[DFT-HSE06] Co_ad on free-standing ML 2H-WSe2 (remark: such sites, shapes and spins missed their lab check): height of cobalt above the surface atomic plane of the 2D layer (charge state 0) = 1.52 angstrom, Bader net charge on cobalt in charge state 0 = 0.32 e, total spin magnetisation (q = -1) = 2 μB, minimum Co–Se distance for defect charge -1 = 2.37 angstrom, height of cobalt above the surface atomic plane of the 2D layer (charge state -1) = 1.39 angstrom, Bader net charge on cobalt in charge state -1 = 0.27 e